Simulation summary

1. gallium(III) nitride, defect pair of a Li dopant on a Ga site and F at an interstitial site, total magnetic moment 0 μB for q = -1 and 1 μB for q = -2: DD-r2SCAN (remark: a lower electronic state was found; from an extrapolated curve; such values missed their lab check) structural relaxation energy of the q = -2 state from the atomic positions of the q = -1 state 4.36 eV
2. ordered Mg0.25Zn0.75Se (space group P-43m), As dopant on a Zn site, alloy with ordered site occupancies: HSE06 lowest stable charge state -1 e
3. m-zirconium dioxide, Au dopant on a Zr site, charge +2, spin 1/2, about C1 symmetry, nucleus: Au with 6 O at 1.96 to 2.07 Å, part of the defect, 2.89 Å from the atom with the most spin: r2SCAN on HSE06 geometries (remark: transition-metal guests' couplings missed their lab check) A_iso(¹⁹⁷Au) -2.89 MHz, dipolar part T of the ¹⁹⁷Au hyperfine coupling (A∥ = a_iso + 2T) -0.10 MHz
4. Ti3AlC(001)/a-HfO2/Ti3AlC(001) stack, O atom (bonded to 4 Hf at 2.04 to 2.56 Å; 3.2 Å from the defect's centre; 4.5 Å into the amorphous HfO2 from the electrode's outer plane) at F on O's site (1.8 Å into the amorphous HfO2 from the electrode's outer plane) in a stack: PBEsol ΔSCF on r2SCAN geometries (remark: atoms' shifts narrowly missed their lab check; one small model of the interface; the stack's own moments are left out; the shift's zero is unsure by a few tenths of an eV) EB(O 1s) − ⟨EB⟩(O 1s in defect-free amorphous HfO2, 3–5.5 Å from the metal) -0.20 eV, initial-state contribution to the O 1s core-level shift relative to the average line 3 to 5.5 Å from the metal in defect-free amorphous HfO2 -0.24 eV, screening part of the O 1s XPS chemical shift, measured from the mean line position 3–5.5 Å away from the metal in amorphous HfO2 with the defect absent 0.04 eV
5. alpha-aluminum oxide, Tc dopant on an Al site, charge +3, spin 1/2, about C1 symmetry, nucleus: Al with 6 O at 1.79 to 2.11 Å, 2.91 Å from the atom with the most spin: HSE06 quadrupole coupling constant CQ(²⁷Al) -4.13 MHz, electric field gradient asymmetry parameter 0.31, Voronoi spin population of the atom 0.005 electrons, integrated s spin density inside the atomic PAW sphere 0.002 electrons, l = 1 component of the spin population in the atom's PAW sphere 0.002 electrons
6. amorphous In-Ga-O with In:Ga = 1:1, O atom (neighbours Ga at 1.88 Å (which has 4 O), Ga at 1.95 Å (5 O), In at 2.09 Å (5 O)), undefected host, quenched structure no. 5, broadening width 1 eV, energies corrected to reproduce the experimental peak in ZnO: LAK with a full core hole on r2SCAN geometries (remark: such values missed their lab check; a learned potential made the glass) O K-edge absorption onset at a cross section of 0.25 Mb 532.21 eV, O K-edge XAS centroid (528–548 eV) 538.84 eV, oxygen K-edge absorption peak energy (1st of 3 peaks) 534.1 eV, O K-edge NEXAFS peak energy (2nd peak out of 3) 538.3 eV, energy of the 3rd of 3 absorption maxima at the oxygen K edge 540.6 eV
7. breakup of the adsorbed titanium complex Ti(cyclo[CCHCHCHCHCH])(C6H6) into surface-bound Ti(C6H6) and cyclo[CCHCHCHCHCH] fragments on Ti5Si3(0001) terminated by silicon and titanium: rev-vdW-DF2 (remark: this method missed its lab check; the program warned about an electronic state; a much lower path may exist) activation energy from the adsorbed reactant 1.46 eV
8. loss of one H atom from adsorbed CHC(CF3)O to the Rh(100) surface, leaving CC(CF3)O* and H*: optB88-vdW//rev-vdW-DF2 (remark: the same calculation in rev-vdW-DF2 missed its lab check) activation energy from the adsorbed reactant 0.95 eV
9. cubic scandia (space group Ia-3), Pt dopant on a Sc site, Wyckoff position 24d, coordinated by 6 O at an average distance of 2.12 Å: DD-RSH-CAM (remark: spin-orbit coupling matters here, and is left out; less sure for a partly filled d or f shell; the host's gap may be too wide) E(2+/+) - E_VBM 1.41 eV, E_CBM - E(2+/+) 5.87 eV, E(+/0) - E_VBM 3.30 eV, E_CBM - E(+/0) 3.97 eV, E(0/−) - E_VBM 3.65 eV, E_CBM - E(0/−) 3.63 eV
10. amorphous Y2Si2O7, reaction Y-O + NH3 → Y-NH2 + H-O of one molecule with one Y-O bond, at one 2.3 Å bond picked as typical, with the attacked Y bonded to 7 O, and the leaving O to 1 Si and 3 Y at angles of 98°, 105° and 129° to the bond, in the product: r2SCAN+rVV10 (remark: a learned potential made the glass; other bonds change too; the attacked bond doesn't fully break) distance between the attacked Y and the leaving O 2.33 Å, distance between the attacked Y and the N of the molecule 2.43 Å, N–H distance (N from the molecule, H the transferred atom) 3.07 Å, distance d(O–H) between the leaving and transferred atoms 1.05 Å
11. bare (0001)-oriented Ru, band of the C-C stretch of CH3 bonded to C (one mode per cell) at the reacting site before the step Et* → CH2=CH2* + H* (earlier: Et is adsorbed alone), A_cell = 1.0 nm²: rev-vdW-DF2 d_avg of the bonds involved in the stretching mode 1.542 Å
12. an NbOI2-type monolayer of NbOI2, at +1% biaxial strain, relaxed from a polar start: PBEsol with spin-orbit coupling (remark: not checked against measurements) absolute Γ-point VBM position (referenced to the vacuum above) -5.187 eV, energy of the conduction band bottom at the zone centre with the top-side vacuum level set to zero -4.459 eV